| Crystal | Space group | Method | Result |
|---|---|---|---|
| FrRuF₆ | #166 | HSE03 | elastic stiffness c44 2.96 GPa; highest spin moment of any atom 1.896 μB; ν_H 0.310; polycrystalline longitudinal elastic wave velocity v_l 1.996 km/s; polycrystalline transverse sound velocity 1.048 km/s; θ_D from elastic constants 127.5 K |
| Y2AgGa | P4/mmm | MACE-MPA-0 (machine-learned potential) | elastic stiffness c44 38.08 GPa; ν_H 0.303; polycrystalline longitudinal elastic wave velocity v_l 4.147 km/s; polycrystalline transverse sound velocity 2.205 km/s; θ_D from elastic constants 255.6 K |
| In₂SbS | #123 | PET-OMAD-S (machine-learned potential) | elastic stiffness c44 20.86 GPa; ν_H 0.294; polycrystalline longitudinal elastic wave velocity v_l 3.869 km/s; polycrystalline transverse sound velocity 2.089 km/s; θ_D from elastic constants 238.8 K |
| Ti₃RuRh₂ | #123 | PET-OMat-S (machine-learned potential) | elastic stiffness c44 60.61 GPa; ν_H 0.406; polycrystalline longitudinal elastic wave velocity v_l 5.304 km/s; polycrystalline transverse sound velocity 2.114 km/s; θ_D from elastic constants 290.2 K |
| SnInPSe | #156 | rev-vdW-DF2 | elastic stiffness c44 18.32 GPa; ν_H 0.241 |
| Ba₄SrO₅ | #87 | MACE-MPA-0 (machine-learned potential) | elastic stiffness c44 35.01 GPa; ν_H 0.265; polycrystalline longitudinal elastic wave velocity v_l 4.502 km/s; polycrystalline transverse sound velocity 2.547 km/s; θ_D from elastic constants 305.7 K |
| In₃P₂Sb | #119 | PBEsol | elastic stiffness c44 34.07 GPa; ν_H 0.297; hardness (Vickers, empirical estimate) 3.989 GPa; polycrystalline longitudinal elastic wave velocity v_l 4.210 km/s; polycrystalline transverse sound velocity 2.260 km/s; θ_D from elastic constants 246.7 K |
| Ga₅Al₃N₇Sb | #156 | MACE-MPA-0 (machine-learned potential) | elastic stiffness c44 34.54 GPa; ν_H 0.296; polycrystalline longitudinal elastic wave velocity v_l 5.721 km/s; polycrystalline transverse sound velocity 3.079 km/s; θ_D from elastic constants 436.0 K |
| CaCu₂Zn₃ | #191 | PET-OMAD-S (machine-learned potential) | elastic stiffness c44 49.78 GPa; ν_H 0.275; polycrystalline longitudinal elastic wave velocity v_l 4.741 km/s; polycrystalline transverse sound velocity 2.643 km/s; θ_D from elastic constants 350.2 K |
| LaScS₂ | #160 | PET-OMat-S (machine-learned potential) | elastic stiffness c44 62.40 GPa; ν_H 0.259; polycrystalline longitudinal elastic wave velocity v_l 5.581 km/s; polycrystalline transverse sound velocity 3.181 km/s; θ_D from elastic constants 377.7 K |
| MoAu₃ | #166 | MACE-MPA-0 (machine-learned potential) | elastic stiffness c44 25.05 GPa; ν_H 0.426; polycrystalline longitudinal elastic wave velocity v_l 3.309 km/s; polycrystalline transverse sound velocity 1.189 km/s; θ_D from elastic constants 155.5 K |
| WRuAl₂ | #123 | PBEsol | elastic stiffness c44 117.9 GPa; Drude plasma energy ħω_p averaged over directions 6.053 eV; in-plane Drude plasma frequency 6.840 eV; intraband plasma frequency ω_p (E ∥ c) 4.040 eV; product of resistivity and electron mean free path, averaged over directions 7.794 10⁻¹⁶ Ω m²; product of resistivity and electron mean free path in the ab plane 6.278 10⁻¹⁶ Ω m² |